Simulation summary

At the HSE06 level, a defect pair of a Hf vacancy and a Zr-on-Hf substitution in polar orthorhombic hafnium dioxide in Pca2$_1$, #29 (remark: Zr_Hf–v_Hf(-4) may not be converged; Zr_Hf–v_Hf can rearrange into a lower defect; v_Hf(-4) may not be converged; v_Hf can rearrange into a lower defect) shows a binding energy of the complex (positive if bound) for ($\mathrm{Zr_{Hf}}$-$\mathrm{V_{Hf}}$)′′′′ formed from $\mathrm{Zr_{Hf}}^{×}$ + $\mathrm{V_{Hf}}$′′′′ of 0.06 eV.